{"formula": "H₃O⁺-assisted hydrolysis of SiF₃–CH₃ (a cluster mimicking low-k organosilica) at the Si–C bond in water", "case": "1 M etchant, 6 more waters treated explicitly, associative channel", "xc": "PBE0-D3(BJ)/SMD//B3LYP-D4", "remark": "this method missed its lab check; the change with temperature is unreliable; probably too high, as the hydronium must stay beside the bond", "log10 k (Eyring, per bond, k in s⁻¹, 80 °C, 1 M etchant)": -11.4, "log10 k (Eyring, per bond, k in s⁻¹, 160 °C, 1 M etchant)": -8.8}
{"formula": "cleavage of the Si–O bond in the borosilicate glass model cluster Si(OH)₃–OB(OH)₂ by aqueous HF in the presence of H₃O⁺", "case": "reactants plus 3 explicit H2O, preformed etchant complex conc. 1 M, associative mechanism", "xc": "ωB97M-V/C-PCM//B3LYP-D4", "remark": "this method missed its lab check; the change with temperature is unreliable", "log10 k (Eyring, per bond, k in s⁻¹, 80 °C, 1 M preassociated etchant)": 3.2}
{"formula": "aqueous cleavage of the Si-Si bond of Si(BH3⁻)(SiH3)(OH)-SiH3 (a cluster model of silicon with boron) by F⁻", "case": "3 additional explicit water molecules, 1 M etchant, direct pathway without adduct formation", "xc": "PBE0-D3(BJ)/SMD//B3LYP-D4", "remark": "this method missed its lab check; the change with temperature is unreliable; continuum solvation is poor at so high a charge", "log10 k (Eyring, per bond, k in s⁻¹, 80 °C, 1 M etchant)": -2.1}
{"formula": "Si-O hydrolysis aided by H₂PO₄⁻ (aqueous, SiO₂ modeled as the cluster Si(OH)₂F-OSiH₃)", "case": "1 M etchant, 3 more waters treated explicitly, associative channel", "xc": "r²SCAN-D4/SMD//B3LYP-D4", "remark": "this method missed its lab check; the change with temperature is unreliable", "log10 k (Eyring, per bond, k in s⁻¹, 80 °C, 1 M etchant)": 4.7, "log10 k (Eyring, per bond, k in s⁻¹, 160 °C, 1 M etchant)": 4.4}
{"formula": "the aqueous oxidation of the Si-H bond of Si(SiH3)2F-H (a cluster model of silicon) by HO2⁻", "case": "3 further explicit waters, etchant at 1 mol/L, multistep oxidation", "xc": "ωB97M-V/C-PCM//B3LYP-D4", "remark": "this method missed its lab check; the change with temperature is unreliable; probably too high, as this functional overestimates saddles with a long O-O bond", "log10 k (Eyring, per bond, k in s⁻¹, 80 °C, 1 M etchant)": 1.9}
{"formula": "aqueous reaction in which the HO₂⁻ anion oxidizes the germanium–silicon bond of the SiGe model cluster Ge(SiH₃)₃-SiH₃", "case": "3 extra explicit H2O, [etchant] = 1 M, multistep oxidation pathway", "xc": "ωB97M-V/C-PCM//B3LYP-D4", "remark": "this method missed its lab check; the change with temperature is unreliable; the vibrations don't confirm a saddle; a lower path may exist; ωB97M-V's barriers for Ge and SiGe are far above those from measured etch rates", "log10 k (Eyring, per bond, k in s⁻¹, 80 °C, 1 M etchant)": 6.6}
{"formula": "F⁻-induced Si–C bond scission in the SiCN model cluster Si(NH₂)₃-CH₂SiH₃ in water", "case": "1 M etchant, 3 more waters treated explicitly, associative channel", "xc": "PBE0-D3(BJ)/SMD//B3LYP-D4", "remark": "this method missed its lab check; the change with temperature is unreliable", "log10 k (Eyring, per bond, k in s⁻¹, 80 °C, 1 M etchant)": -10.4}
{"formula": "the aqueous oxidation of the Ge-Ge bond of GeH(GeH3)2-GeH3 (a cluster model of germanium) by peracetic acid", "case": "3 further explicit waters, etchant at 1 mol/L, one-step oxidation", "xc": "r²SCAN-D4/SMD//B3LYP-D4", "remark": "this method missed its lab check; the change with temperature is unreliable; B3LYP-D4 and ωB97M-V disagree, so the saddle may be misplaced; ωB97M-V's barriers for Ge and SiGe are far above those from measured etch rates", "log10 k (Eyring, per bond, k in s⁻¹, 80 °C, 1 M etchant)": -1.9}
{"formula": "aqueous Si-N acid hydrolysis of Si(NH₂)₃-NH₂ (SiN cluster model) with H₃O⁺", "case": "1 M etchant, 3 more waters treated explicitly, associative channel", "xc": "ωB97M-V/C-PCM//B3LYP-D4", "remark": "this method missed its lab check; the change with temperature is unreliable; ωB97M-V's Si-N barriers are far below those from measured etch rates", "log10 k (Eyring, per bond, k in s⁻¹, 80 °C, 1 M etchant)": 7.8, "log10 k (Eyring, per bond, k in s⁻¹, 160 °C, 1 M etchant)": 9.0}
{"formula": "aqueous cleavage of the Si-O bond of Si((CH2)3NH2)(OH)2-OSiH3 (a cluster model of a low-k film or a silane's monolayer) by water", "case": "associative route in pure H₂O, 3 explicit waters in addition to the reactants", "xc": "PBE0-D3(BJ)/SMD//B3LYP-D4", "remark": "this method missed its lab check; the change with temperature is unreliable", "log₁₀(k_TST/s⁻¹) per bond (pure H₂O, 80 °C)": 1.2, "log₁₀(k_TST/s⁻¹) per bond (pure H₂O, 160 °C)": 1.7}
{"formula": "aqueous cleavage of the Si-O bond of Si(C3H7)(OH)2-OSiH3 (a cluster model of a low-k film or a silane's monolayer) by HF with H3O⁺", "case": "reactants plus 3 explicit H2O, preformed etchant complex conc. 1 M, associative mechanism", "xc": "r²SCAN-D4/SMD//B3LYP-D4", "remark": "this method missed its lab check; the change with temperature is unreliable", "log10 k (Eyring, per bond, k in s⁻¹, 80 °C, 1 M preassociated etchant)": 1.4}
{"formula": "aqueous cleavage of the Si-C bond of Si(OH)3-CH2SiH3 (a cluster model of SiC or SiCO) by OH⁻ with N(CH3)4⁺", "case": "reactants plus 3 explicit H2O, preformed etchant complex conc. 1 M, associative mechanism", "xc": "r²SCAN-D4/SMD//B3LYP-D4", "remark": "this method missed its lab check; the change with temperature is unreliable", "log10 k (Eyring, per bond, k in s⁻¹, 80 °C, 1 M preassociated etchant)": -3.4}